formula & symmetry & functional & energy of mixing from Mg5SSe4 and Mg5STe4 in the Imm2 structure [meV/atom] \\
\hline
Mg5STeSe3 & Cm, monoclinic & HSE & 7.996 \\
Mg5STe2Se2 & Cm & HSE & 10.40 \\